DFT results

DFT-PBEsol gives the (10-10) surface plane of Al4AgYGe2 (R-3m) (4.9-Å-thick slab) a DOS within ~0.2 eV of E_F of 0.638 states/eV per atom. DFT-r2SCAN gives a substitutional Ga impurity at the In site (GaIn) (7-fold site) in In7Au2Sr3 (C2/m) (1/21 substitution) a DOS within ~0.4 eV of E_F of 0.391 states/eV per atom.